Calculated properties

compound & space group & case & method & ΔE relative to the C2/c configuration [meV atom⁻¹] \\
\hline
TiLi$_{2}$O$_{3}$ & C2/m & ordering with C2/m symmetry, 50% of pairs unlike & rigid-ion Morse (force field) & 0.251 \\
Ti$_{3}$CN$_{2}$ & C2/m & Immm ordered phase & GFN1-xTB (tight binding) & 1.097 \\